Calculated properties

| formula | system | functional | remark | energy change on moving the solute from a substitutional site in bulk TiSi2 to the segregation site [eV] |
|---|---|---|---|---|
| Ni substituting for Ti at the coincidence interface of C54 TiSi2(001) with two sheets of graphene | substituting for Ti 1.6 Å from the interface plane, one solute atom per 0.59 nm², matched at 1:4 surface cells, rotated by 0.1°, graphene strained by -2.8% and -3.4%, with a the shortest axis and c the longest | r²SCAN+rVV10 | not checked against measurements; an idealized interface, with no sites tried inside the graphene | -1.48 |
| Ni incorporated on the Ti sublattice where C54-type TiSi2(001) coherently joins O-terminated low-quartz SiO2(0001) | substituting on the most open Ti site, one solute atom per 0.59 nm², matched at 1:1 surface cells, rotated by 0.1°, SiO2 strained by -2.9% and -3.4%, with a the shortest axis and c the longest | r²SCAN | not checked against measurements; an idealized interface, with no sites tried inside the SiO2 | -1.34 |
| Mn substitution for Ti at the (113) TB of C54 TiSi2 | Ti-site substitution at a distance of 1.2 Å from the boundary plane, 0.72 nm² per solute atom, lattice parameters ordered a < b < c | r²SCAN | not checked against measurements | -0.98 |